Calculated properties

Within r²SCAN+rVV10, isolated Ca atom on free-standing monolayer h-BN with a 55-77 Stone-Wales defect (at the preferred binding site) (remark: the atom heals the defect) is found to have a height relative to the layer mid-plane (negative below) of 3.55 angstrom, a Bader partial charge of calcium of 0.14 e, a Hirshfeld moment on Ca of 0.00 μB, a N↑ − N↓ of 0.0 μB, a shortest calcium–nitrogen distance of 3.54 angstrom and a shortest calcium–boron distance of 3.82 angstrom.
one Ga atom on free-standing monolayer 1H-TaS2 with O in place of one S of the upper face (at the transition state for passing through) was studied in rev-vdW-DF2, where its height relative to the layer mid-plane (negative below) equals -1.21 angstrom, its Bader partial charge of gallium equals 0.71 e, its Hirshfeld moment on Ga equals 0.00 μB, its N↑ − N↓ equals 0.0 μB, its shortest gallium–sulfur distance equals 2.16 angstrom and its shortest gallium–tantalum distance equals 2.48 angstrom.